[optB88-vdW//r2SCAN+rVV10] amorphous SiO2 with 4.1 OH per nm², reaction [C7H17NO2Si]H* + Hf(NMe2)4 → [C7H17NO2Si]Hf(NMe2)3* + HNMe2 (Hf(NMe2)4 = tetrakis(dimethylamido)hafnium) at a full inhibitor layer of (3-aminopropyl)triethoxysilane (bound by APTES + H* → SiC7H18NO2* + C2H6O; 1.4 per nm²), less one molecule per cell,, 1.45 nm² cell (remark: not checked against measurements; one patch of a glass that a learned potential made; other bonds change too; the slab has a lower form): reaction energy (from the separated reactants to the adsorbed products) = -1.14 eV, reaction energy (from the separated reactants to the separated products) = -0.33 eV
[r2SCAN meta-GGA] fluorine-on-oxygen substitutional defect in InGaZnO4 (amorphous, low density, 4.75 g/cm³), charge -1, as a fluoride ion, with two electrons trapped near it, with F bonded to Ga at 1.85 Å, Zn at 2.09 Å, Zn at 2.35 Å (remark: a learned potential made the glass; in a larger cell the conduction band may take its electrons): highest harmonic wavenumber of the defect's atoms, with the host held = 464 cm-1, Bader charge of that F = -0.79 e
[r2SCAN+rVV10//rev-vdW-DF2] I5Nb in P-1 (remark: not checked against measurements; has imaginary modes): harmonic free energy of formation at 200 °C (from solid Nb and I2 gas at 1 bar) = -0.537 eV/atom, harmonic free energy of formation at 300 °C (from solid Nb and I2 gas at 1 bar) = -0.474 eV/atom, harmonic free energy of formation at 400 °C (from solid Nb and I2 gas at 1 bar) = -0.413 eV/atom
[transition-state theory on rev-vdW-DF2//r2SCAN+rVV10] clean (111) facet of Cu, reaction SiH3(NiPr2) → C6H16NSi* + H* (by C-H scission; SiH3(NiPr2) = (diisopropylamino)silane) at a full inhibitor layer of butanethiol (bound by BuSH → C4H9S* + ½ H2; 6.1 per nm²), 1.48 nm² surface unit cell, gas-phase pressure of 10 Pa (remark: not checked against measurements; a surface atom is drawn up, over an unknown barrier; from a constrained structure, not a true saddle; the final products' energy is unknown; with estimated vibrations): log10 of the net rate per site in s⁻¹, ignoring competing reactions (150 °C) = -55.5, log10 of the net rate per site in s⁻¹, ignoring competing reactions (250 °C) = -45.2, log10 of the net rate per site in s⁻¹, ignoring competing reactions (350 °C) = -38.1
[r2SCAN meta-GGA] Ni_Al at the Σ7 (321)[-111] STGB in CsCl-type NiAl, segregant areal density 1.09 nm^-2 (remark: not checked against measurements): segregation energy from the same sort of site in bulk NiAl (negative if bound) (most stable site) = -0.52 eV
[B3LYP-D4/C-PCM] third intermediate in the aqueous oxidation of the Si-P bond of SiH2(OH)-PH2 (a cluster model of phosphorus-doped silicon) by peracetic acid, 3 further explicit waters, etchant at 1 mol/L, multistep oxidation; at this point: with the bond whole after the oxidant has split: Si-P distance (bond to the leaving group) = 2.301 Å
[r2SCAN meta-GGA] WSi2 in I4/mmm, interstitial F: relaxation volume (225-site supercell) = 17.1 Å³, distance from the defect atom to the nearest Si atom = 1.57 Å, Bader charge of the F defect atom = -0.99 e
[r2SCAN+rVV10] clean (0001) facet of Ru, inhibitor layer of acetone (bound by acetone → C3H5O* + ½ H2), 1.57 nm² of surface per supercell (remark: this method missed its lab check on layers' densities and losses): reaction energy per added molecule (from 4.4 to 5.1 per nm²) = -0.16 eV
[r2SCAN meta-GGA] Si3N4 in P63/m, β-Si3N4-type structure, in uniaxial strain normal to (10-10), lateral lattice held: stiffness of the softest long-wavelength acoustic wave (at 18% tensile strain) = 68.4 GPa
[HSE06 hybrid DFT] c-BN, boron-vacancy-assisted migration of boron-site indium, path: the lowest for long-range travel, charge -3 (remark: a rival form or path lies close; not checked against measurements): migration volume (positive if pressure raises the barrier) = 0.3 Å³, slope of the migration barrier with tensile biaxial strain in the (001) plane (minimum over orientations) = -144 meV/%, slope of the migration barrier with tensile biaxial strain in the (001) plane (maximum over orientations) = 196 meV/%, slope of the migration barrier with tensile strain under uniaxial stress along [110] (minimum over orientations) = -121 meV/%, slope of the migration barrier with tensile strain under uniaxial stress along [110] (maximum over orientations) = 132 meV/%
[optB88-vdW//rev-vdW-DF2] Ir(CH2CHCH) adsorbed on Ir(111) (remark: the same calculation in rev-vdW-DF2 missed its lab check): formation energy (against Ir(s), CH4(g) and H2(g)) = 3.60 eV
[r2SCAN+rVV10] polar orthorhombic (Pca21) HfO2 with 12.5% Ce on the cation sites, the dopants filling adjacent cation planes in turn, normal to the b axis, variable-cell relaxation to zero stress, Hf28Ce4O64 supercell: effective coordination number of Ce = 6.8, mean bond length of Ce = 2.272 Å, effective coordination number of Hf = 6.8, mean bond length of Hf = 2.136 Å, effective coordination number of O = 3.4, mean bond length of O = 2.147 Å
[r2SCAN meta-GGA] bcc W(110) with a single Ta adatom per supercell, surface unit cell of area 114 Å²: mean W-Ta bond length between added atoms and the substrate = 2.68 Å
[PBEsol + defect scattering theory] Al2Cu in I4/mcm, cobalt dopant on a copper site (remark: not checked against measurements): residual resistivity in the dilute limit (averaged over directions) = 2.97 μΩ cm per at.%
[scalar-relativistic Hartree-Fock] isolated neutral Se–Te diatomic system, b = 0 trajectory on the lowest electronic state found, as a function of relative translational energy (remark: not checked against measurements): distance of closest approach (at 1 eV) = 1.988 Å, distance of closest approach (at 3 eV) = 1.889 Å, distance of closest approach (at 10 eV) = 1.708 Å, distance of closest approach (at 30 eV) = 1.479 Å, distance of closest approach (at 100 eV) = 1.180 Å, distance of closest approach (at 300 eV) = 0.922 Å
[r2SCAN on r2SCAN+rVV10 geometries] Mo(110) surface with a 1/2 ML (2×1) oxygen overlayer in threefold sites, surface Mo atom (bonded to 2 O and 10 Mo, and to N of the adsorbate; 1.1 Å below the adsorbate-free surface's top heavy atom; one of 2 alike) beside reacted Ta(NMe2)5 (split into C8H24N4Ta (on Mo and O) and C2H6N (on Mo)), surface coverage 0.89 nm⁻² (remark: other products may be lower): Bader charge of Mo (ground state) = 0.83 e, Bader charge of Mo (with the core hole, counting its charge) = 0.36 e, range of the initial-state Mo 3d5/2 shifts over the like atoms (highest less lowest) = 0.07 eV